Calculated properties

formula & symmetry & method & remark & energy of mixing from ScRu2As2 and ScIr2As2 in the I4/mmm structure [meV/atom] \\
\hline
Sc2IrRu3As4 & C222 & DFT (PBEsol) & doubtful: the cell and its end members may not have kept one structure & -12.69 \\
ScIrRuAs2 & F222 & rev-vdW-DF2 & doubtful: it includes the strain energy of another functional's geometry & -15.40 \\